UMnGa5 (space group P4/mmm)
functional: r2SCAN
atomic volume: 18.3 Å³ per atom

FrAu3 (space group C2/m)
functional: r2SCAN
atomic volume: 32.0 Å³ per atom

rhombohedral KLi2VCl6 (space group R-3)
functional: r2SCAN+U+rVV10
atomic volume: 24.4 Å³ per atom

rhombohedral Ag8TeCl6 (space group R-3)
functional: r2SCAN
atomic volume: 22.9 Å³ per atom